First-principles data

[RPBE + transition-state theory with r2SCAN vibrations] TaSi2 (P6222), at stoichiometry (remark: the same calculation in r2SCAN missed its lab check on diffusion in compounds; a lower path may exist): Arrhenius activation energy at 300 °C of the net-transport (not tracer) diffusivity of whole formula units (in the basal plane) = 5.79 eV, log10 of the net-transport (not tracer) diffusivity of whole formula units in cm²/s at 100 °C (in the basal plane) = -78.0, log10 of the net-transport (not tracer) diffusivity of whole formula units in cm²/s at 300 °C (in the basal plane) = -50.6, log10 of the net-transport (not tracer) diffusivity of whole formula units in cm²/s at 400 °C (in the basal plane) = -43.1
[HSE06-D3(BJ) on r2SCAN+rVV10 geometries] bilayer of WSSe (S-W-Se from the bottom) on MoSSe (Se-Mo-S from the bottom) in AbA CaC stacking, stacking order: bottom → top, anions: uppercase, in-plane lattices: strained to match (remark: not checked against measurements; sensitive to the layer spacing, which this method didn't relax): energy relative to AbA BcB stacking = -1.67 meV per unit cell
[r²SCAN] an O vacancy with added 2 H near the interface of amorphous Al2O3 on amorphous SiO2, 1.2 Å into the amorphous Al2O3 from interface 1 (remark: one site in one model; a nearby site is lower; a lower state of another sort isn't counted; includes a wider rearrangement of the stack; a lower structure may be missing; not checked against measurements): binding energy (positive if bound) relative to 2 free H atoms (charge +2 before and after) = 4.82 eV, binding energy (positive if bound) relative to 2 free H atoms (Fermi level at mid-gap of amorphous Al2O3) = 4.82 eV
[r2SCAN+rVV10] SiH3N(CH3)2/Al(111) (clean surface), associative (non-dissociative) adsorption at 0.91 nm⁻²: deformation energy of the surface = 0.25 eV, deformation energy of the adsorbate = 0.22 eV, interaction energy of the deformed adsorbate and surface = -1.12 eV, nonlocal dispersion term of the adsorption energy = -0.34 eV